Crystal	Space group	Case	Theory	Remark	Result	experiment
sinoite (Si2N2O)	-	S at the N position (SN), site fraction 1/12	DFT (PBE)	-	calculated largest spacing between adjacent energy levels near the Fermi level 2.811 eV; calculated gap between the highest occupied and lowest unoccupied levels 1.329 eV	-
InGaSe3	R32, #155	Al at the Ga position (AlGa), site fraction 1/6	DFT (PBEsol)	doubtful: the average over energy may be far from the value at the Fermi level itself, and can even change the other way	electronic DOS in a window of about ±0.4 eV centered on the Fermi energy 0.249 states/eV per atom	-
NiAgCu2Al2	P4mm, #99	-	AM05	-	electronic DOS in a window of about ±0.2 eV centered on the Fermi energy 0.312 states/eV per atom	-
Cd4Zn2Te3S3	C2, #5	-	PET-MAD-S 1.6+D3(BJ) (machine-learned potential)	-	isotropic aggregate V_S 1.808 km s⁻¹; Debye temperature (elastic) 200.9 K	-
Ba2FeNbO6	P4/mmm, #123	N at the O position (NO) (next to 2 Nb), with 16.7% nitrogen	DFT (r2SCAN)	-	electronic DOS in a window of about ±0.4 eV centered on the Fermi energy 0.218 states/eV per atom; electron spin polarization in an energy window around E_F 31.23 %; net spin magnetic moment per cell 4.07 μ_B; largest atomic spin magnetic moment 3.574 μ_B	-
Pb5Sb	R32	(10-10) surface, 5.2 Å film	DFT-LDA	-	WF 4.3 eV	-
Sc4InAl2GaN8	P2/m, #10	-	rev-vdW-DF2	doubtful: it includes the strain energy of another functional's geometry	E_f -1.3 eV per atom	-
TiSi	Cmmm, #65	Ge at the Si position (GeSi), 12.5% Ge doping, +1.2% biaxial strain in the (100) plane	DFT (PBE)	-	electronic DOS in a window of about ±0.4 eV centered on the Fermi energy 0.592 states/eV per atom	-
omega-phase Ti(10-10) slab	-	slab thickness = 5.1 Å	EAM (force field)	-	surface energy per unit area 1.2 J/m^2	Ti (phase not stated): mean surface energy = 1.7 J/m² (high temperature, printed temperature unit doubtful)
Heusler Co2MnGa(110) slab	-	slab thickness = 6.1 Å	DFT (PBE)	-	average nearest-neighbor distance 2.422 Å; slab thickness between the outermost nuclei 4.333 Å; minimum distance between any two atoms 2.371 Å	-
ZnSiN2	R3m	-	DFT (PBEsol)	doubtful	total (electronic + ionic) dielectric constant 11	-
Al4PAs3	Pmm2	Ge substituting for As (site 2 of 2), 1 in 12	LAK	-	calculated largest spacing between adjacent energy levels near the Fermi level 1.706 eV; calculated gap between the highest occupied and lowest unoccupied levels 0.000 eV	-
NbTiO4	Cmmm	-	DFT (PBEsol)	-	average volume per atom 11 Å³ per atom	-
pyrite-type OsSe2(001) slab	-	slab thickness = 5.9 Å	DFT (PBEsol)	-	average nearest-neighbor distance 2.402 Å; slab thickness between the outermost nuclei 4.421 Å; minimum distance between any two atoms 2.390 Å	-
NiAs-type PtSn	P63/mmc, #194	Ag at the Pt position (AgPt), with 12.5% silver	DFT (PBE)	-	electronic DOS in a window of about ±0.4 eV centered on the Fermi energy 0.420 states/eV per atom	-
MgCdZnO3	P3m1	-	optB88-vdW	-	calculated largest spacing between adjacent energy levels near the Fermi level 0.483 eV; calculated gap between the highest occupied and lowest unoccupied levels 0.483 eV	-